First-principles data

Within HSE06 ΔSCF on r²SCAN+rVV10 geometries, a surface Hf atom (bonded to 6 O, and to Cl of the adsorbate; 1.8 Å below the adsorbate-free surface's top heavy atom) beside intact adsorbed AlMe2Cl on hydroxylated monoclinic HfO2(-111), with 2.3 terminal OH and 2.3 bridging OH per nm² (coverage 0.76 per nm²) (remark: its lab check passed, but had no case like this; less sure for a transition metal in a compound) is found to have a Hf 4f7/2 chemical shift referenced to the substrate's own Hf 4f7/2 line of 0.14 eV.